{"compound": "CrVO4-type PVO4", "space_group": "Cmcm", "system": "spins 90° spiral", "method": "GGA-PBEsol", "mean distance to the nearest neighbour [Å]": 1.607}
{"compound": "Cr1 O4 Sc1", "space_group": "I4_1/amd", "system": "ferromagnetic order", "method": "SCAN", "net moment [μB per atom]": 0.17}
{"compound": "magnesium hexafluorozirconate", "space_group": "P4/mmm", "system": "under biaxial strain of +2.4% in the (001) plane", "method": "HSE", "calculated band gap [eV]": 1.81}
{"compound": "Ag1 Hf1 Zn2", "space_group": "Fm-3m", "method": "PET-OMat-S (machine-learned potential)", "energy of formation [eV per atom]": -0.10}
{"compound": "Ag3 Rb1 S2", "space_group": "C2/m", "method": "SCAN", "hole mass (harmonic mean over directions) [m_e]": 0.782}
{"compound": "SRO", "space_group": "Imma", "system": "under biaxial strain of +1% in the (010) plane", "measured": "unstrained SrRuO3 (orthorhombic perovskite, Pnma): density 6518 kg/m³, or 6.518 g/cm³", "method": "r²SCAN", "lattice constant a [Å]": 5.590, "lattice constant b [Å]": 7.777, "lattice constant c [Å]": 5.686, "density [g/cm³]": 6.360, "mean distance to the nearest neighbour [Å]": 2.095, "shortest distance from Ru to its first shell of neighbours [Å]": 1.977}
{"compound": "Co3 Ir1 Mo4", "space_group": "Pmm2", "system": "at 4 GPa", "method": "LDA", "density of states within about 0.2 eV of the Fermi level [states/eV per atom]": 0.930}
{"compound": "Ru7Ir3", "space_group": "P-6m2", "method": "SOGGA", "density of states within about 0.2 eV of the Fermi level [states/eV per atom]": 0.785}
{"compound": "Cl1 Cu1 I1", "space_group": "P2_1/m", "method": "LDA", "density of states within about 0.2 eV of the Fermi level [states/eV per atom]": 1.244}
{"compound": "Co1 Ni6 Pt1 Si8", "space_group": "Pm", "method": "r²SCAN", "lattice constant a [Å]": 5.677, "lattice constant b [Å]": 3.366, "lattice constant c [Å]": 10.27, "density [g/cm³]": 7.031, "mean distance to the nearest neighbour [Å]": 2.276, "β of the conventional cell [°]": 90.23}
{"compound": "Ca1 O8 Sb2 Sn1", "space_group": "C2/m", "method": "vdW-DF-cx", "volume [Å³ per atom]": 13.1}
{"compound": "La1 O6 Os1 Ra2", "space_group": "Fm-3m", "system": "under biaxial strain of +3% in the (001) plane", "method": "r²SCAN", "largest spin moment on one atom [μB]": 2.156, "median energy of the optical transitions [eV]": 7.231, "energy relative to the unstrained cell [meV/atom]": 23.53, "mean in-plane stress, positive in tension [GPa]": 7.421}